Simulation summary

Compound; Symmetry; System; Method; Remark; Result
Ca3Ni4Cu4; I-42m; Ag_{Cu}, 1 out of 12; OFR2; -; N(E) within ~0.4 eV of E_F 0.715 states/eV per atom
La2Pd4NiSb3; P-4m2; neutral V_{Pd} (site 2 of 3), simulation box of 30 atoms; r²SCAN; -; N(E) within ~0.4 eV of E_F 0.779 states/eV per atom
YIr6Ge3Si; P-6m2; -; optB88-vdW; -; N(E) within ~0.4 eV of E_F 0.362 states/eV per atom
ZnIn2; Fm-3m; neutral Zn_{In}, simulation box of 24 atoms; LDA; doubtful; N(E) within ~0.4 eV of E_F 0.348 states/eV per atom
ordered In0.5Al2.5N2P; Cm; neutral V_{Al} (site 1 of 5), simulation box of 36 atoms; TASK; -; N(E) within ~0.4 eV of E_F 0.048 states/eV per atom
CaNbO3; R3c; Ag_{Ca}, 1 out of 6; r²SCAN; -; N(E) within ~0.4 eV of E_F 0.295 states/eV per atom
HfRu2Si2; I4/mmm; Ge_{Si}, 1 out of 10; r²SCAN; -; N(E) within ~0.4 eV of E_F 0.359 states/eV per atom
TiNi6Ge; P4/mmm; neutral Ge-on-Ti antisite, 32-atom cell; r²SCAN+rVV10; -; N(E) within ~0.4 eV of E_F 0.629 states/eV per atom
Ga5N4P; R3m; -; r²SCAN+D4+SOC; -; N(E) within ~0.4 eV of E_F 0.048 states/eV per atom
O3-NaTiS2; R-3m; neutral H interstitial, 28-atom cell; GGA-PBEsol; -; N(E) within ~0.4 eV of E_F 0.486 states/eV per atom
2Ha-TaSe2; -; Ge_{Ta}, 1 out of 8; r²SCAN+rVV10; doubtful: the cells may differ in a second way, such as a distortion that only some of them made, so their differences needn't come from the stated change; N(E) within ~0.4 eV of E_F 0.564 states/eV per atom
Hf2Mo2C3Si; P3m1; P_{C} (site 1 of 6), dopant: P, 16.7%; GGA-PBEsol; -; N(E) within ~0.4 eV of E_F 0.435 states/eV per atom
ordered Ag2CuAl3.75In0.25; R3m; -; GGA-PBEsol; -; N(E) within ~0.4 eV of E_F 0.344 states/eV per atom
Nb4NiP; P4/mcc; -; HISS; -; N(E) within ~0.4 eV of E_F 0.574 states/eV per atom
Pt2GeSi2; P-1; neutral V_{Si} (4-fold site), simulation box of 30 atoms; r²SCAN; -; N(E) within ~0.4 eV of E_F 0.311 states/eV per atom
Sr2Ga3; Fdd2; -; HSE06; -; N(E) within ~0.4 eV of E_F 0.420 states/eV per atom
ZrAg5; P4/mmm; Cu substituting for Ag (site 3 of 3), 1 in 20; HISS; -; N(E) within ~0.4 eV of E_F 0.441 states/eV per atom
V5Rh4Pd; P4/mmm; -; OFR2; -; N(E) within ~0.4 eV of E_F 1.059 states/eV per atom
La2Ir4AsP3; P-4m2; Pb substituting for As, 1 in 4; r²SCAN; -; N(E) within ~0.4 eV of E_F 0.469 states/eV per atom
Mn2GeS4; Fd-3m; neutral V_{S}, simulation box of 28 atoms; GGA-PBEsol; doubtful; "N(E) within ~0.4 eV of E_F 0.644 states/eV per atom; spin polarization near E_F -21.83 %; total spin moment per cell 13.67 Bohr magnetons; largest local spin magnetic moment μ_spin 3.479 Bohr magnetons"
SrCa3Zn; Cm; -; r²SCAN; -; N(E) within ~0.4 eV of E_F 1.037 states/eV per atom
SnPt2S2Se4; C2/m; As_{Se} (next to 3 Pt), 1 out of 12; rVV10; -; N(E) within ~0.4 eV of E_F 0.177 states/eV per atom
Co2PtNi9; P4/mmm; Cu substituting for Ni (site 1 of 4), 11.1% Cu; rMS-RPBEl; -; "N(E) within ~0.4 eV of E_F 1.091 states/eV per atom; spin polarization near E_F -65.07 %; total spin moment per cell 9.333 Bohr magnetons; largest local spin magnetic moment μ_spin 1.904 Bohr magnetons"
ScTe; P63/mmc; Zr_{Sc}, 1 out of 16; r²SCAN; -; N(E) within ~0.4 eV of E_F 0.697 states/eV per atom